Relaxed structures from a DFT study of these cases:
- a Si vacancy with added 3 H near the interface of amorphous SiO2 on amorphous InGaZnO4
- a Si vacancy near the interface of amorphous SiO2 on amorphous InGaZnO4

They can include metastable forms and reference structures, such as a clean host or a free molecule. Learned potentials proposed many of the starting structures, and made any amorphous part.

A periodic cell (Ga20H3In20O150Si34Zn20, charge +1), relaxed in r2SCAN:
247
Lattice="11 0 0 0 11 0 0 0 26.3236" pbc="T T T"
Si 9.312 10.094 0.102
O 4.734 10.299 0.089
O 7.617 9.982 0.154
O 9.754 0.564 0.449
O 6.719 1.91 0.408
O 1.539 7.487 0.508
Zn 8.835 2.163 0.624
O 4.631 3.764 0.581
Zn 0.449 5.794 0.586
Ga 6.282 0.173 0.718
O 2.145 2.519 0.725
O 2.072 10.435 0.801
In 5.402 5.815 0.924
O 9.543 6.031 1
O 6.643 7.486 1.16
O 9.993 9.047 1.168
In 8.638 7.58 1.914
Ga 0.917 8.742 1.886
Zn 3.006 3.894 1.967
In 1.891 1.019 2.186
O 9.06 3.248 2.196
O 1.078 4.757 2.198
O 6.074 10.813 2.482
Zn 4.623 9.404 2.644
O 4.316 5.427 2.679
O 2.701 8.474 2.812
Ga 10.705 3.637 2.867
O 10.96 7.494 3.079
O 0.732 10.267 3.138
O 6.031 2.878 3.161
O 0.479 2.049 3.345
O 3.517 10.95 3.289
O 3.17 2.554 3.425
Zn 7.881 2.503 3.495
Zn 3.675 7.021 3.718
O 8.182 8.569 3.689
Ga 5.579 4.543 3.777
O 7.042 5.664 3.909
Zn 0.821 5.937 3.901
Zn 7.412 10.311 3.854
In 5.038 1.238 3.971
Ga 2.263 9.86 4.13
O 8.579 0.835 4.239
O 5.144 8.255 4.192
O 10.376 4.561 4.5
In 10.665 0.62 4.652
Zn 6.842 7.439 4.834
In 9.995 8.209 4.792
O 2.443 6.173 4.941
Ga 2.568 2.236 5.148
O 6.159 10.928 5.253
O 1.786 0.578 5.381
O 4.798 4.614 5.445
In 8.419 4.971 5.372
O 7.322 3.17 5.579
O 2.695 9.039 5.687
O 10.63 9.857 5.784
O 4.278 1.932 5.904
O 8.643 6.986 5.877
Zn 5.028 9.365 5.896
O 0.252 7.032 6.104
O 1.877 3.594 6.226
O 10.149 1.865 6.306
Zn 10.89 3.662 6.303
Ga 3.173 4.977 6.258
In 7.953 1.239 6.351
Ga 1.971 7.541 6.492
Ga 5.652 3.501 6.711
O 6.201 7.949 6.822
In 2.001 10.503 7.232
O 9.471 4.781 7.284
O 3.209 6.441 7.404
O 8.154 10.458 7.422
Ga 10.035 6.641 7.476
O 4.269 10.152 7.546
Ga 4.523 0.972 7.623
O 6.154 1.824 7.597
Zn 10.025 9.843 7.639
O 6.567 4.921 7.652
Ga 7.517 8.761 7.829
O 4.014 3.936 7.904
Zn 5.34 6.588 7.999
O 2.776 1.27 8.208
O 1.654 8.611 8.168
Zn 10.406 1.669 8.336
O 9.232 8.116 8.304
O 8.523 2.21 8.409
Ga 2.458 3.04 8.502
O 0.335 10.98 8.465
Ga 7.982 4.031 8.553
O 0.617 3.242 8.742
O 0.431 6.143 8.722
Ga 6.858 1.442 9.37
In 2.312 6.966 9.4
O 4.414 7.605 9.464
O 6.845 9.03 9.536
Ga 10.819 4.676 9.611
O 5.069 0.699 9.685
In 4.782 9.604 9.678
O 6.702 3.269 9.896
Zn 4.952 4.18 9.864
O 8.985 4.865 9.904
Zn 0.975 9.637 9.954
O 3.218 3.056 10.28
O 3.474 5.616 10.623
O 6.246 5.903 10.588
O 2.874 10.107 10.726
O 7.718 0.647 10.8
In 8.4 9.55 10.79
O 10.352 10.234 10.858
In 3.238 1.117 10.967
O 1.376 7.977 11.092
Ga 7.968 5.794 11.19
O 0.562 4.954 11.287
Ga 4.809 6.784 11.275
O 9.869 2.402 11.363
Zn 2.403 4.289 11.53
In 7.842 2.612 11.727
O 8.963 7.248 11.677
Ga 10.654 0.782 11.837
O 1.356 1.47 11.972
O 4.74 8.515 12.03
O 5.809 2.572 12.304
In 0.113 6.874 12.342
Zn 10.647 3.736 12.53
O 7.819 4.582 12.594
In 2.672 8.892 12.693
O 7.503 9.433 12.655
O 3.714 1.225 13.07
O 4.647 5.763 13.153
O 2.22 6.84 13.399
O 9.941 10.936 13.41
Zn 7.957 0.141 13.511
Si 5.22 1.656 13.534
O 2.525 4.163 13.464
Ga 5.7 9.345 13.467
Zn 8.352 7.871 13.566
O 5.999 0.23 13.673
In 6.087 4.326 13.726
O 10.424 5.353 13.654
O 10.282 8.242 13.759
O 1.313 9.977 13.812
O 8.294 2.016 13.913
Si 3.163 5.62 13.912
In 1.975 2.036 13.963
O 10.927 2.554 14.062
Si 10.775 9.733 14.182
O 6.619 8.126 14.528
O 4.021 9.372 14.453
O 5.283 2.718 14.749
Si 9.544 2.373 14.893
Si 9.781 5.256 15.111
O 8.384 6.235 15.063
O 7.191 5.457 15.35
O 9.228 3.827 15.546
O 3.477 5.646 15.51
H 6.427 7.954 15.455
O 10.265 9.85 15.736
O 2.241 2.049 15.935
Si 4.029 9.757 16.036
O 9.783 1.388 16.138
H 6.794 6.007 16.101
O 10.791 5.832 16.206
O 5.343 10.663 16.29
O 2.73 10.532 16.583
O 7.868 10.724 16.599
Si 9.484 10.9 16.677
O 4.261 8.433 16.94
Si 3.454 5.092 17.034
Si 2.483 1.053 17.148
O 4.441 3.83 17.113
O 6.467 7.024 17.184
Si 6.475 0.223 17.279
O 6.308 1.83 17.409
O 1.92 4.831 17.49
Si 0.46 5.527 17.639
H 7.251 7.151 17.73
Si 5.039 7.469 17.946
O 3.781 1.482 18.043
Si 4.969 2.573 17.976
O 4.117 6.166 18.073
O 1.238 1.051 18.172
O 9.971 10.725 18.199
O 0.607 7.002 18.288
O 10.476 4.594 18.523
O 6.361 10.586 18.767
Si 10.928 0.739 19.032
O 10.039 2.074 19.281
O 5.622 8.132 19.307
O 5.375 3.13 19.446
O 2.597 8.151 19.639
Si 1.159 7.403 19.739
Si 10.284 3.583 19.777
Si 5.78 9.654 19.936
O 0.347 0.065 20.43
O 3.095 4.003 20.397
O 4.273 10.014 20.406
O 0.145 8.42 20.484
O 1.35 6.049 20.584
O 0.619 3.544 20.673
Si 4.674 3.872 20.684
O 9.059 4.102 20.72
O 5.21 5.395 20.87
Si 3.29 8.85 20.94
Si 1.762 4.578 21.088
Si 0.575 9.752 21.327
O 6.677 9.756 21.264
O 4.035 7.683 21.792
O 2.121 9.564 21.786
O 4.92 3.037 22.041
Si 4.996 6.42 22.106
Si 8.787 3.954 22.311
O 6.473 6.958 22.427
O 7.5 3.026 22.564
O 1.935 4.699 22.681
O 10.736 9.887 22.672
O 6.004 0.829 22.849
Si 6.681 10.359 22.796
O 8.879 8.045 22.854
Si 6.059 2.426 23.009
O 10.133 3.41 23.016
O 8.52 5.404 23.049
O 8.253 10.602 23.137
Si 7.84 6.883 23.244
O 4.373 5.565 23.358
Si 9.386 9.494 23.416
O 6.002 9.362 23.846
Si 2.914 5.056 23.904
O 5.727 2.866 24.533
Si 10.557 3.429 24.588
O 2.346 6.349 24.713
O 0.729 2.342 24.817
O 2.958 3.697 24.796
O 7.565 6.936 24.849
O 9.703 9.446 24.989
O 2.988 0.923 25.132
O 2.828 9.086 25.072
O 10.899 4.921 25.175
O 9.124 3.166 25.342
Si 2.236 2.367 25.432
In 8.699 5.266 25.644
Si 2.741 7.575 25.703
In 6.168 8.462 25.652
Si 3.138 10.473 25.899
Si 5.929 3.217 26.098
O 4.294 7.28 26.186
O 6.859 4.56 26.297

A periodic cell (Ga20H3In20O150Si34Zn20, charge +1), relaxed in r2SCAN:
247
Lattice="11 0 0 0 11 0 0 0 26.3236" pbc="T T T"
O 4.794 10.295 0.033
Si 9.345 10.098 0.105
O 7.653 9.975 0.188
O 6.749 1.898 0.427
O 9.791 0.562 0.475
O 1.581 7.48 0.515
Zn 8.867 2.16 0.623
O 4.67 3.75 0.575
Zn 0.472 5.793 0.591
Ga 6.306 0.159 0.741
O 2.19 2.511 0.738
O 2.146 10.431 0.824
In 5.424 5.801 0.918
O 9.564 6.036 0.993
O 6.645 7.485 1.155
O 10.035 9.035 1.151
In 8.64 7.591 1.875
Ga 0.948 8.73 1.892
Zn 3.027 3.885 1.983
In 1.92 1.011 2.204
O 9.067 3.261 2.191
O 1.087 4.744 2.201
O 6.066 10.781 2.504
O 4.33 5.416 2.684
Zn 4.646 9.377 2.733
O 2.756 8.461 2.837
Ga 10.712 3.629 2.873
O 10.999 7.494 3.088
O 0.755 10.25 3.142
O 6.016 2.848 3.185
O 0.471 2.03 3.33
O 3.531 10.94 3.357
O 3.158 2.549 3.457
Zn 7.875 2.509 3.466
O 8.175 8.552 3.659
Ga 5.577 4.521 3.796
Zn 3.694 6.994 3.76
O 7.04 5.633 3.922
Zn 0.833 5.921 3.892
Zn 7.441 10.302 3.856
In 5.055 1.213 4.032
O 8.56 0.856 4.228
Ga 2.265 9.838 4.15
O 5.16 8.226 4.313
O 10.393 4.544 4.518
In 10.644 0.631 4.65
In 9.971 8.181 4.777
O 2.434 6.148 4.95
Zn 6.866 7.415 4.869
Ga 2.561 2.213 5.175
O 6.217 10.904 5.302
O 1.733 0.574 5.416
In 8.429 4.946 5.386
O 4.792 4.588 5.465
O 7.303 3.174 5.609
O 2.625 9.024 5.718
O 10.426 9.886 5.762
O 4.25 1.873 5.934
O 8.598 6.968 5.863
Zn 5.096 9.33 6.004
O 0.192 7.034 6.118
O 10.097 1.886 6.305
O 1.89 3.563 6.304
Zn 10.881 3.675 6.343
Ga 3.183 4.99 6.288
In 7.917 1.233 6.356
Ga 1.903 7.528 6.517
Ga 5.675 3.538 6.761
O 6.238 7.985 7.037
O 9.459 4.793 7.319
In 2.015 10.503 7.259
O 3.032 6.395 7.453
Ga 9.989 6.659 7.51
O 6.154 1.854 7.628
Zn 9.974 9.882 7.641
O 4.253 10.166 7.571
Ga 4.527 0.99 7.676
O 6.602 4.933 7.713
O 8.085 10.59 7.666
O 4.032 3.92 7.912
Ga 7.505 8.866 8.026
O 1.596 8.627 8.185
O 2.762 1.275 8.268
Zn 10.377 1.683 8.317
O 9.217 8.156 8.318
O 0.311 0.008 8.436
Ga 2.405 3.069 8.421
Zn 5.671 6.608 8.383
O 8.521 2.239 8.49
Ga 7.977 4.04 8.64
O 0.566 3.266 8.737
O 0.355 6.185 8.788
Ga 6.903 1.416 9.402
In 2.292 6.951 9.394
O 4.359 7.641 9.507
Ga 10.77 4.687 9.64
O 5.07 0.703 9.691
In 4.731 9.628 9.725
O 6.837 9.041 9.767
O 6.66 3.271 9.943
Zn 4.875 4.095 9.853
Zn 0.874 9.626 9.893
O 8.942 4.951 9.963
O 3.135 3.081 10.236
O 6.258 6.104 10.489
O 3.481 5.593 10.63
O 2.754 10.141 10.673
In 3.075 1.142 10.848
O 10.299 10.294 10.839
O 7.688 0.648 10.915
In 8.379 9.563 11.048
O 1.336 7.998 11.056
O 0.561 4.946 11.299
Ga 7.908 5.857 11.265
Ga 4.752 6.795 11.321
O 9.74 2.544 11.412
Zn 2.401 4.267 11.569
Ga 10.502 0.897 11.742
In 7.723 2.641 11.83
O 8.932 7.317 11.775
O 1.217 1.595 11.903
O 4.549 8.592 12.027
O 5.654 2.556 12.273
In 0.163 6.842 12.309
Zn 10.66 3.785 12.6
O 7.582 4.641 12.624
In 2.477 8.978 12.64
O 3.591 1.054 12.96
O 4.616 5.858 13.162
O 7.941 9.467 13.223
O 9.863 0.089 13.358
Si 5.062 1.567 13.434
O 2.18 6.904 13.398
O 5.933 0.158 13.519
O 2.529 4.208 13.474
Ga 5.33 9.412 13.513
O 10.306 5.454 13.632
O 10.618 8.444 13.616
O 6.896 8.469 13.617
In 5.865 4.247 13.8
Zn 8.768 7.598 13.794
O 1.352 10.389 13.784
Si 3.114 5.673 13.921
In 1.804 1.726 13.957
Zn 7.857 0.256 14.081
O 8.188 2.147 14.066
Si 10.808 9.963 14.1
O 10.863 2.667 14.162
O 3.875 9.211 14.599
O 5.107 2.516 14.713
Si 9.472 2.585 14.987
Si 9.859 5.497 15.202
O 8.839 6.701 15.438
O 3.47 5.68 15.513
O 9.106 4.072 15.555
O 6.583 4.909 15.675
O 10.312 10.062 15.658
H 7.505 4.584 15.795
O 2.136 1.943 15.911
H 6.575 5.872 15.919
O 0.193 5.531 16.105
O 9.701 1.585 16.237
Si 3.962 9.674 16.174
O 5.316 10.578 16.231
O 7.849 10.825 16.335
Si 9.473 0.037 16.63
O 6.479 7.332 16.639
O 2.659 10.471 16.644
H 7.442 7.396 16.729
O 4.372 3.704 17.028
Si 3.604 5.103 17.03
Si 6.462 0.186 17.187
Si 2.407 1.006 17.165
O 4.195 8.447 17.171
O 6.253 1.774 17.354
Si 0.607 5.435 17.648
O 2.147 4.945 17.714
Si 5.316 7.463 17.787
Si 4.914 2.511 17.941
O 4.55 6.063 17.942
O 3.727 1.415 18.036
O 1.159 1.013 18.189
O 9.845 10.76 18.161
O 0.501 6.927 18.28
O 10.615 4.452 18.477
O 6.51 10.504 18.646
Si 10.845 0.703 19.052
O 5.963 8.02 19.174
O 9.98 2.036 19.352
O 5.342 3.073 19.4
O 2.584 7.974 19.569
Si 1.113 7.307 19.716
Si 10.343 3.542 19.789
Si 5.934 9.536 19.813
O 4.373 9.82 20.144
O 3.139 4.019 20.446
O 0.256 10.984 20.423
O 0.162 8.363 20.481
O 1.263 5.959 20.582
O 0.68 3.431 20.682
Si 4.718 3.831 20.672
O 9.151 4.152 20.725
Si 3.347 8.747 20.776
O 5.319 5.327 20.857
Si 1.768 4.525 21.107
O 6.728 9.745 21.192
Si 0.633 9.689 21.298
O 2.224 9.563 21.605
O 4.1 7.626 21.685
O 4.978 2.981 22.02
Si 5.053 6.374 22.062
Si 8.846 3.97 22.307
O 6.512 6.934 22.429
O 7.556 3.037 22.537
O 1.926 4.679 22.7
O 10.894 9.776 22.711
Si 6.798 10.344 22.724
O 6.117 0.809 22.822
O 8.938 8.024 22.857
Si 6.132 2.405 22.99
O 10.182 3.411 23.021
O 8.387 10.591 22.991
O 8.564 5.401 23.078
O 4.385 5.544 23.31
Si 7.878 6.884 23.25
Si 9.477 9.474 23.387
O 6.164 9.348 23.805
Si 2.935 5.049 23.893
O 5.792 2.836 24.521
Si 10.597 3.425 24.595
O 2.38 6.35 24.702
O 0.768 2.339 24.833
O 2.996 3.698 24.8
O 7.599 6.94 24.856
O 9.713 9.482 24.975
O 3.022 0.923 25.136
O 2.856 9.086 25.073
O 10.934 4.916 25.187
O 9.161 3.156 25.341
Si 2.277 2.368 25.442
In 8.73 5.259 25.633
In 6.198 8.47 25.634
Si 2.774 7.571 25.697
Si 3.184 10.472 25.897
Si 5.968 3.202 26.089
O 4.33 7.272 26.165
O 6.892 4.55 26.288

A periodic cell (Ga20H3In20O150Si34Zn20, net moment 1 μB), relaxed in r2SCAN:
247
Lattice="11 0 0 0 11 0 0 0 26.3236" pbc="T T T"
O 4.778 10.305 0.025
Si 9.326 10.081 0.089
O 7.634 9.97 0.159
O 9.773 0.555 0.416
O 6.74 1.896 0.424
O 1.553 7.489 0.511
Zn 8.859 2.153 0.623
O 4.651 3.749 0.573
Zn 0.452 5.793 0.591
Ga 6.297 0.158 0.729
O 2.174 2.521 0.728
O 2.133 10.45 0.809
In 5.409 5.803 0.919
O 9.545 6.039 0.982
O 6.644 7.478 1.145
O 10.007 9.042 1.162
In 8.633 7.582 1.9
Ga 0.929 8.723 1.906
Zn 3.006 3.893 1.985
In 1.915 1.016 2.198
O 9.052 3.249 2.19
O 1.069 4.747 2.196
O 6.068 10.779 2.489
O 4.319 5.413 2.675
Zn 4.637 9.379 2.72
O 2.726 8.464 2.83
Ga 10.699 3.625 2.87
O 10.964 7.482 3.079
O 0.748 10.252 3.132
O 6.011 2.852 3.163
O 0.452 2.02 3.31
O 3.528 10.938 3.33
O 3.148 2.546 3.443
Zn 7.87 2.5 3.484
Zn 3.678 6.999 3.746
O 8.168 8.554 3.675
Ga 5.573 4.522 3.787
O 7.034 5.64 3.914
Zn 0.807 5.921 3.917
Zn 7.419 10.298 3.87
In 5.051 1.214 4.013
O 8.565 0.838 4.234
Ga 2.259 9.852 4.151
O 5.149 8.221 4.267
O 10.377 4.536 4.508
In 10.653 0.626 4.657
In 9.97 8.195 4.783
O 2.434 6.142 4.93
Zn 6.847 7.411 4.888
Ga 2.578 2.22 5.177
O 6.175 10.893 5.28
O 1.763 0.572 5.391
O 4.787 4.595 5.449
In 8.415 4.945 5.384
O 7.301 3.159 5.574
O 2.665 9.02 5.705
O 10.568 9.858 5.764
O 4.278 1.9 5.92
O 8.615 6.964 5.853
Zn 5.046 9.322 5.977
O 0.209 7.016 6.084
O 10.12 1.879 6.304
O 1.889 3.573 6.271
Zn 10.891 3.669 6.346
Ga 3.177 4.996 6.28
In 7.939 1.25 6.364
Ga 1.906 7.54 6.517
Ga 5.651 3.519 6.742
O 6.235 7.952 6.94
O 9.463 4.784 7.292
In 2.02 10.502 7.253
O 3.031 6.401 7.44
Ga 10.007 6.644 7.485
O 8.17 10.522 7.492
O 6.158 1.842 7.619
Zn 10.042 9.846 7.645
O 4.26 10.156 7.573
Ga 4.533 0.975 7.675
O 6.614 4.927 7.653
O 4.029 3.925 7.9
Ga 7.523 8.845 7.905
O 2.768 1.282 8.207
O 1.586 8.63 8.171
Zn 10.38 1.674 8.337
Zn 5.664 6.608 8.348
O 9.226 8.136 8.281
O 0.336 0.013 8.447
Ga 2.416 3.058 8.438
O 8.514 2.231 8.455
Ga 7.977 4.039 8.604
O 0.573 3.272 8.715
O 0.372 6.179 8.749
Ga 6.861 1.459 9.42
In 2.293 6.967 9.398
O 4.364 7.633 9.466
Ga 10.784 4.696 9.627
O 6.85 9.082 9.618
O 5.058 0.716 9.689
In 4.765 9.614 9.753
O 6.653 3.303 9.916
Zn 4.869 4.117 9.86
O 8.951 4.929 9.927
Zn 0.934 9.654 9.957
O 3.144 3.064 10.234
O 6.27 6.091 10.44
O 3.493 5.584 10.593
O 2.827 10.14 10.713
O 10.309 10.311 10.814
O 7.693 0.692 10.88
In 3.143 1.144 10.935
In 8.376 9.569 10.941
O 1.38 8.01 11.08
Ga 7.928 5.872 11.217
O 0.564 4.993 11.272
Ga 4.778 6.766 11.312
O 9.775 2.527 11.376
Zn 2.384 4.287 11.528
O 8.938 7.329 11.688
Ga 10.557 0.887 11.763
In 7.75 2.693 11.807
O 1.258 1.592 11.916
O 4.722 8.555 11.979
O 5.712 2.608 12.318
In 0.099 6.928 12.32
Zn 10.662 3.795 12.551
O 7.636 4.684 12.603
In 2.656 8.942 12.703
O 7.576 9.47 12.853
O 3.619 1.204 13.018
O 4.561 5.761 13.11
O 9.916 0.071 13.359
O 2.176 6.88 13.399
Si 5.122 1.633 13.5
O 2.445 4.17 13.452
Ga 5.706 9.294 13.459
O 5.922 0.212 13.593
Zn 7.905 0.222 13.645
O 10.355 5.437 13.594
Zn 8.416 7.851 13.703
O 10.376 8.402 13.67
O 1.347 10.199 13.739
In 5.989 4.334 13.895
Si 3.088 5.626 13.9
In 1.877 1.97 13.953
O 8.22 2.105 13.971
O 10.87 2.664 14.123
Si 10.806 9.897 14.104
O 6.481 7.837 14.3
O 4.016 9.323 14.447
O 5.161 2.62 14.762
Si 9.469 2.534 14.935
H 6.074 7.305 14.994
Si 9.829 5.412 15.114
O 8.714 6.596 15.268
O 9.095 4.018 15.486
O 3.388 5.608 15.499
H 7.81 6.216 15.541
O 6.456 5.434 15.594
O 10.345 10.041 15.668
O 2.173 1.922 15.921
Si 4.067 9.684 16.038
O 0.075 5.626 16.103
O 9.702 1.553 16.194
O 5.347 10.651 16.239
H 6.494 4.851 16.36
O 7.876 10.769 16.447
Si 9.482 0.009 16.622
O 2.757 10.425 16.616
O 4.381 8.369 16.91
Si 3.52 5.067 17.023
Si 2.475 0.954 17.141
O 4.47 3.772 17.08
Si 6.497 0.196 17.211
O 6.717 7.013 17.299
O 6.313 1.797 17.391
O 2.038 4.777 17.62
Si 0.56 5.444 17.617
Si 5.231 7.394 17.872
O 3.773 1.428 18.015
Si 4.961 2.516 17.955
O 4.256 6.119 18.019
O 1.247 0.946 18.194
O 0.626 6.942 18.237
O 9.908 10.76 18.152
O 10.527 4.545 18.488
O 6.444 10.535 18.691
Si 10.901 0.703 19.024
O 10.056 2.059 19.288
O 5.702 8.084 19.277
O 5.36 3.062 19.434
O 2.616 8.123 19.558
Si 1.188 7.362 19.677
Si 10.309 3.571 19.761
Si 5.853 9.608 19.864
O 4.333 9.975 20.307
O 0.26 0.008 20.429
O 3.11 3.939 20.441
O 0.177 8.368 20.444
O 1.406 6.024 20.546
O 0.63 3.532 20.677
Si 4.694 3.823 20.678
O 9.086 4.098 20.71
O 5.227 5.349 20.845
Si 3.329 8.829 20.838
Si 1.779 4.559 21.085
O 6.717 9.757 21.215
Si 0.597 9.696 21.291
O 4.057 7.666 21.718
O 2.168 9.569 21.682
O 4.968 3.005 22.043
Si 5.006 6.4 22.054
Si 8.817 3.943 22.298
O 6.483 6.93 22.393
O 7.544 2.998 22.559
O 1.92 4.71 22.682
O 10.816 9.777 22.681
O 8.894 8.011 22.844
Si 6.746 10.337 22.75
O 6.062 0.803 22.853
Si 6.106 2.4 23.008
O 10.162 3.41 23.015
O 8.527 5.384 23.049
O 8.327 10.58 23.067
Si 7.839 6.863 23.226
O 4.369 5.57 23.32
Si 9.429 9.453 23.394
O 6.089 9.328 23.805
Si 2.918 5.067 23.888
O 5.771 2.844 24.533
Si 10.579 3.432 24.587
O 2.357 6.361 24.705
O 0.753 2.349 24.824
O 2.976 3.711 24.789
O 7.555 6.916 24.831
O 9.704 9.423 24.977
O 3.011 0.936 25.121
O 2.841 9.094 25.071
O 10.914 4.926 25.174
O 9.147 3.162 25.342
Si 2.262 2.379 25.434
In 8.708 5.262 25.627
In 6.178 8.461 25.633
Si 2.752 7.581 25.7
Si 3.171 10.485 25.888
Si 5.954 3.202 26.1
O 4.305 7.278 26.178
O 6.879 4.547 26.303

A periodic cell (Ga20H3In20O150Si34Zn20, net moment 1 μB), relaxed in r2SCAN:
247
Lattice="11 0 0 0 11 0 0 0 26.3236" pbc="T T T"
Si 9.328 10.077 0.1
O 4.768 10.294 0.053
O 7.634 9.964 0.157
O 9.768 0.55 0.439
O 6.735 1.889 0.404
O 1.554 7.474 0.514
Zn 8.852 2.15 0.625
O 4.652 3.745 0.572
Zn 0.456 5.78 0.6
Ga 6.297 0.153 0.731
O 2.173 2.506 0.732
O 2.117 10.434 0.81
In 5.412 5.794 0.931
O 9.55 6.025 0.993
O 6.646 7.47 1.155
O 10.006 9.031 1.168
In 8.639 7.57 1.909
Ga 0.935 8.712 1.91
Zn 3.007 3.88 1.989
In 1.916 1.002 2.203
O 9.052 3.236 2.196
O 1.073 4.732 2.201
O 6.081 10.773 2.491
O 4.32 5.398 2.68
Zn 4.647 9.368 2.715
O 2.73 8.451 2.83
Ga 10.702 3.61 2.873
O 10.969 7.469 3.081
O 0.753 10.238 3.139
O 6.019 2.837 3.16
O 0.456 2.006 3.317
O 3.534 10.923 3.323
O 3.154 2.53 3.444
Zn 7.876 2.482 3.496
Zn 3.683 6.988 3.749
O 8.175 8.541 3.683
Ga 5.578 4.506 3.788
O 7.038 5.625 3.915
Zn 0.81 5.907 3.924
Zn 7.424 10.284 3.877
In 5.056 1.2 4.011
O 8.576 0.818 4.242
Ga 2.268 9.839 4.154
O 5.157 8.207 4.26
O 10.381 4.521 4.509
In 10.664 0.607 4.664
In 9.979 8.181 4.789
O 2.442 6.128 4.932
Zn 6.852 7.396 4.89
Ga 2.587 2.208 5.18
O 6.173 10.876 5.279
O 1.779 0.556 5.392
O 4.792 4.577 5.45
In 8.417 4.928 5.385
O 7.31 3.136 5.57
O 2.681 9.004 5.705
O 10.599 9.836 5.77
O 4.29 1.89 5.921
O 8.624 6.948 5.857
Zn 5.047 9.305 5.974
O 0.22 6.996 6.084
O 10.135 1.857 6.311
O 1.896 3.56 6.27
Zn 10.9 3.647 6.343
Ga 3.184 4.98 6.284
In 7.952 1.231 6.37
Ga 1.918 7.524 6.516
Ga 5.653 3.493 6.737
O 6.239 7.93 6.934
O 9.473 4.759 7.284
In 2.026 10.484 7.255
O 3.052 6.389 7.441
Ga 10.019 6.619 7.485
O 8.186 10.485 7.467
O 6.167 1.816 7.621
O 6.624 4.902 7.639
Zn 10.056 9.819 7.647
O 4.268 10.137 7.577
Ga 4.539 0.955 7.673
O 4.037 3.909 7.903
Ga 7.533 8.816 7.899
O 2.777 1.265 8.206
O 1.592 8.61 8.168
Zn 5.656 6.585 8.331
O 9.235 8.109 8.285
Zn 10.393 1.652 8.351
O 8.522 2.201 8.453
Ga 2.431 3.039 8.451
O 0.345 10.989 8.453
Ga 7.987 4.011 8.588
O 0.589 3.248 8.722
O 0.387 6.149 8.742
Ga 6.863 1.436 9.424
In 2.295 6.955 9.4
O 4.371 7.621 9.467
Ga 10.798 4.672 9.629
O 6.863 9.068 9.609
O 5.061 0.7 9.695
In 4.78 9.599 9.755
O 6.664 3.283 9.908
Zn 4.883 4.108 9.863
O 8.964 4.902 9.907
Zn 0.94 9.639 9.967
O 3.162 3.048 10.245
O 6.27 6.061 10.415
O 3.494 5.576 10.592
O 2.838 10.118 10.718
O 10.324 10.301 10.83
O 7.694 0.666 10.884
In 3.165 1.124 10.949
In 8.4 9.531 10.936
O 1.369 7.985 11.081
Ga 7.937 5.853 11.179
O 0.562 4.974 11.281
Ga 4.79 6.759 11.298
O 9.806 2.493 11.362
Zn 2.383 4.282 11.521
O 8.931 7.311 11.663
Ga 10.597 0.866 11.803
In 7.781 2.671 11.786
O 1.3 1.562 11.93
O 4.733 8.543 11.987
O 5.748 2.59 12.32
In 0.092 6.904 12.336
Zn 10.625 3.793 12.558
O 7.675 4.66 12.562
In 2.66 8.925 12.697
O 7.566 9.442 12.831
O 3.643 1.197 13.037
O 4.609 5.737 13.082
O 9.914 0.026 13.373
O 2.215 6.873 13.388
Si 5.146 1.638 13.512
O 2.48 4.185 13.452
Ga 5.706 9.301 13.466
O 5.943 0.215 13.637
Zn 7.919 0.215 13.575
O 10.356 5.411 13.615
Zn 8.355 7.775 13.703
O 10.318 8.345 13.679
O 1.317 10.105 13.749
In 6.046 4.333 13.871
Si 3.144 5.635 13.882
In 1.933 2.052 13.956
O 8.243 2.097 13.96
O 10.889 2.577 14.057
Si 10.777 9.83 14.117
O 6.405 7.803 14.298
O 4.009 9.356 14.457
O 5.155 2.651 14.754
Si 9.514 2.482 14.92
Si 9.761 5.413 15.127
O 8.578 6.519 15.235
H 6.335 7.719 15.262
O 9.24 3.943 15.531
O 3.497 5.654 15.476
O 6.896 5.095 15.619
O 10.299 9.951 15.682
O 2.166 2.165 15.939
H 6.525 5.912 16.002
Si 3.989 9.786 16.027
O 10.987 5.759 16.13
O 9.734 1.476 16.161
O 5.359 10.608 16.292
O 2.711 10.651 16.474
O 7.88 10.725 16.563
Si 9.493 10.96 16.643
Si 3.53 5.12 17.009
O 6.387 7.357 16.951
O 4.069 8.519 17.032
Si 2.468 1.138 17.111
O 4.5 3.849 17.081
Si 6.488 0.209 17.259
H 7.269 7.347 17.332
O 6.324 1.815 17.378
O 2.027 4.859 17.554
Si 0.538 5.507 17.605
Si 5.001 2.586 17.936
Si 5.043 7.572 17.885
O 3.787 1.522 17.996
O 4.247 6.188 18.014
O 1.255 1.083 18.177
O 9.984 10.75 18.163
O 0.619 6.984 18.28
O 10.548 4.569 18.491
O 6.389 10.604 18.764
Si 10.938 0.747 19.017
O 10.046 2.072 19.298
O 5.638 8.149 19.285
O 5.396 3.12 19.423
O 2.612 8.134 19.634
Si 1.173 7.385 19.725
Si 10.321 3.588 19.758
Si 5.802 9.659 19.921
O 0.353 0.045 20.406
O 3.123 3.991 20.405
O 4.293 10.012 20.401
O 0.161 8.402 20.477
O 1.372 6.04 20.588
O 0.647 3.531 20.669
Si 4.705 3.862 20.665
O 9.104 4.125 20.711
O 5.234 5.387 20.861
Si 3.31 8.843 20.924
Si 1.786 4.568 21.083
Si 0.591 9.738 21.308
O 6.696 9.757 21.255
O 4.057 7.679 21.784
O 2.139 9.559 21.768
O 4.963 3.029 22.024
Si 5.014 6.412 22.092
Si 8.823 3.955 22.296
O 6.491 6.948 22.421
O 7.54 3.015 22.543
O 1.952 4.688 22.68
O 10.758 9.874 22.66
Si 6.706 10.351 22.788
O 6.036 0.824 22.852
O 8.899 8.034 22.853
Si 6.098 2.422 22.997
O 10.162 3.409 23.015
O 8.54 5.396 23.05
O 8.279 10.592 23.129
Si 7.856 6.875 23.241
O 4.388 5.561 23.347
Si 9.41 9.483 23.41
O 6.032 9.348 23.836
Si 2.931 5.052 23.899
O 5.77 2.869 24.521
Si 10.578 3.423 24.589
O 2.361 6.346 24.708
O 0.752 2.34 24.825
O 2.978 3.695 24.797
O 7.577 6.926 24.845
O 9.723 9.434 24.984
O 3.008 0.92 25.127
O 2.842 9.079 25.078
O 10.915 4.916 25.179
O 9.145 3.154 25.341
Si 2.26 2.363 25.439
In 8.713 5.255 25.637
In 6.174 8.453 25.649
Si 2.754 7.566 25.705
Si 3.166 10.47 25.897
Si 5.953 3.203 26.094
O 4.307 7.264 26.184
O 6.881 4.545 26.305
